DFT (LDA) predicts that a neutral vacancy on the Sb sublattice in Rh2Sb (Pnma, orthorhombic) (24-atom cell) has a density of states within about 0.4 eV of the Fermi level of 0.881 states/eV per atom. N12 predicts that InCu2BaSe3S (Cm, monoclinic) has a density of states within about 0.4 eV of the Fermi level of 0.332 states/eV per atom and an energy of mixing from BaCu2InS4 and BaCu2InSe4 in the I-42m structure of 3.528 meV/atom. TM gives Ru3Sc4Si (P4/mmm, tetragonal) a density of states within about 0.4 eV of the Fermi level of 0.544 states/eV per atom. r2SCAN+SOC predicts that a neutral Ta-on-Al antisite in TaZnAl2 (P4/mmm) (32-atom cell) has a density of states within about 0.4 eV of the Fermi level of 0.361 states/eV per atom.